formula	symmetry	case	theory	remark	result
PbGe3STe2Se	Pm, monoclinic	-	rev-vdW-DF2	doubtful	hole conductivity effective mass (directional harmonic mean) 0.727 m_e
ScTaS6	Pm	sheet, 1 layer	r²SCAN+D3(BJ)	-	mean NN distance 2.283 Å; thickness t measured between outermost atomic centres 5.979 Å; cell length a 3.438 Å; b 5.065 Å
InLiO	P4/mmm	-	PBEsol	-	DOS within ~0.2 eV of EF 0.141 states/eV per atom
indium monosulfide	-	isolated sheet	HSE06@PBE	-	ionisation energy 6.22 eV
CdAs	Pbca, orthorhombic	(001) facet, 12.3 Å thick	PBE	-	mean NN distance 2.567 Å; film thickness t from the outermost nuclear positions 10.06 Å; minimum interatomic distance 2.483 Å
C54 titanium disilicide	-	(010) facet, 10.2 Å thick	LDA	-	DOS within ~0.2 eV of EF 0.567 states/eV per atom
CdLu2S4 thiospinel	-	neutral missing Lu atom, 28 atoms per supercell, pure elements as reference	LDA	-	formation enthalpy 9.34 eV
Al2GaBAs4	Pm, monoclinic	neutral missing As atom (site 4 of 4), 32 atoms/cell	r2SCAN	-	average outward displacement of the defect's nearest neighbors 0.134 Å; maximum host-atom displacement 0.648 Å